[ωB97M-V/SMD//B3LYP-D4] aqueous-phase W–O bond scission in the WO3 cluster model WO2(OH)-OWO2OH by HO2⁻ without O–O cleavage in the anion, microsolvated by 3 extra waters, 1 mol/L etchant, metal binds the entering ligand first (remark: this method missed its lab check; the metal has fewer neighbors than in many solids, so may react far more easily than its film; the metal may hold too few waters; ωB97M-V's barriers on metals are below measured ones; forms with a further bridge, which can be much lower, were left out): Gibbs energy barrier at 25 °C (largest rise from the reactants or any minimum reached first) = 47.1 kJ/mol, log10 of the Eyring rate per bond in s⁻¹ (25 °C, 1 mol/L of etchant) = 4.5
[ωB97M-V/SMD//B3LYP-D4] the aqueous cleavage of the In-O bond of InF2(H2O)-OIn(OH)2(H2O) (a cluster model of In2O3) by HF with H3O⁺, 3 further explicit waters, etchant at 1 mol/L, its parts already together, a path on which the metal first binds the new group (remark: this method missed its lab check; the metal has fewer neighbors than in many solids, so may react far more easily than its film; the metal may hold too few waters; ωB97M-V's barriers on metals are below measured ones; forms with a further bridge, which can be much lower, were left out): Gibbs energy barrier at 25 °C (largest rise from the reactants or any minimum reached first) = 48.7 kJ/mol, log10 of the Eyring rate per bond in s⁻¹ (25 °C, 1 mol/L of preassociated etchant) = 4.3
[ωB97M-V/SMD//B3LYP-D4] aqueous reaction in which the HO2⁻ anion oxidizes the gallium–phosphorus bond of the GaP model cluster Ga(OH)2(H2O)-PH2, 3 additional explicit water molecules, 1 M etchant, stepwise oxidation, alternative to the lowest pathway found (remark: this method missed its lab check; probably too high, as this functional overestimates saddles with a long O-O bond; the metal has fewer neighbors than in many solids, so may react far more easily than its film; the metal may hold too few waters; ωB97M-V's barriers on metals are below measured ones): Gibbs energy barrier at 25 °C (largest rise from the reactants or any minimum reached first) = 119.6 kJ/mol
[LC-ωPBE-D3(BJ)/SMD//B3LYP-D4] water-induced In–As bond scission in aqueous In(OH)2(H2O)-AsH2 (a molecular model of InAs), hydrolysis, 1 extra explicit water, pure water (remark: this method missed its lab check; the metal has fewer neighbors than in many solids, so may react far more easily than its film; the metal may hold too few waters; ωB97M-V's barriers on metals are below measured ones): Gibbs energy barrier at 25 °C (largest rise from the reactants or any minimum reached first) = 87.2 kJ/mol, log10 of the Eyring rate per bond in s⁻¹ (25 °C, in pure water) = -2.5
[ωB97M-V/SMD//B3LYP-D4] Si-Si back-bond oxidation of corner SiH-Si on an H-saturated Si10 cluster mimicking a (111) silicon face, by H2O2 and NH3 in water, 1 mol dm⁻³ preassociated etchant, 3 further water molecules treated explicitly, oxidation in more than one elementary step (remark: this method missed its lab check): Gibbs energy barrier at 25 °C (largest rise from the reactants or any minimum reached first) = 74.8 kJ/mol, log10 of the Eyring rate per bond in s⁻¹ (25 °C, 1 mol/L of preassociated etchant) = -0.3
[PBE0-D3(BJ)/SMD//B3LYP-D4] aqueous Si(OSiH3)F2-OSiH3 + F⁻ reaction (Si–O cleavage, SiO2 cluster model), without additional explicit water molecules, etchant 1 mol L⁻¹, associative route (remark: this method missed its lab check; rough, as its top isn't a saddle; with so few waters the barrier may be far off): Gibbs energy barrier at 25 °C (largest rise from the reactants or any minimum reached first) = 116.7 kJ/mol, log10 of the Eyring rate per bond in s⁻¹ (25 °C, 1 mol/L of etchant) = -7.7
[ωB97M-V/C-PCM//B3LYP-D4] Si-Si bond cleavage in SiF3-SiH2PH2 by HF2⁻ in aqueous solution (P-doped Si cluster model), 3 extra explicit H2O, [etchant] = 1 M, associative pathway (remark: this method missed its lab check): Gibbs energy barrier at 25 °C (largest rise from the reactants or any minimum reached first) = 59.5 kJ/mol, log10 of the Eyring rate per bond in s⁻¹ (25 °C, 1 mol/L of etchant) = 2.4
[r²SCAN-D4/SMD//B3LYP-D4] the aqueous cleavage of the Si-N bond of SiF3-NHSi(NH2)3 (a cluster model of silicon nitride) by HF, 3 further explicit waters, etchant at 1 mol/L, associative path (remark: this method missed its lab check; another path, with a much lower barrier, may be taken instead; ωB97M-V's Si-N barriers are far below those from measured etch rates): Gibbs energy barrier at 25 °C (largest rise from the reactants or any minimum reached first) = 34.8 kJ/mol, log10 of the Eyring rate per bond in s⁻¹ (25 °C, 1 mol/L of etchant) = 6.7
[DLPNO-CCSD(T)/CBS//B3LYP-D4 plus ωB97M-V/SMD solvation] breaking of the Si-O bond in a cluster model of SiO2, SiF3-OSiH3, on reaction with OH⁻ in the aqueous phase, 4 extra explicit H2O, [etchant] = 1 M, associative pathway (remark: this method missed its lab check): Gibbs energy barrier at 25 °C (largest rise from the reactants or any minimum reached first) = 77.1 kJ/mol, log10 of the Eyring rate per bond in s⁻¹ (25 °C, 1 mol/L of etchant) = -0.7
[LC-ωPBE-D3(BJ)/SMD//B3LYP-D4] Si-Si scission by NH2O⁻(aq) (Si model cluster: SiHF2-SiH3), 3 extra explicit H2O, [etchant] = 1 M, associative alternative to the lowest pathway found (remark: this method missed its lab check; rough, as a constrained structure stands in for a saddle): Gibbs energy barrier at 25 °C (largest rise from the reactants or any minimum reached first) = 57.8 kJ/mol
[DLPNO-CCSD(T)/CBS//B3LYP-D4 plus ωB97M-V/SMD solvation] aqueous Si-N bond cleavage of SiF2-NH within the ring cluster SiF2NH(SiH2NH) (silicon nitride model) by F⁻, 3 extra explicit H2O, [etchant] = 1 M, associative pathway (remark: this method missed its lab check; ωB97M-V's Si-N barriers are far below those from measured etch rates): Gibbs energy barrier at 25 °C (largest rise from the reactants or any minimum reached first) = 33.8 kJ/mol, log10 of the Eyring rate per bond in s⁻¹ (25 °C, 1 mol/L of etchant) = 6.9
[ωB97M-V/SMD//B3LYP-D4] reaction of aqueous OH⁻ with Si(SiH3)3-Cl (a cluster model of Si after halogen etching) that breaks the Si-Cl bond, with 3 extra water molecules treated explicitly, 1 mol L⁻¹ etchant, direct pathway involving no adduct (remark: this method missed its lab check): Gibbs energy barrier at 25 °C (largest rise from the reactants or any minimum reached first) = 34.1 kJ/mol, log10 of the Eyring rate per bond in s⁻¹ (25 °C, 1 mol/L of etchant) = 6.8, log10 of the second-order Eyring rate constant per bond in L mol⁻¹ s⁻¹ (25 °C, dilute limit) = 6.8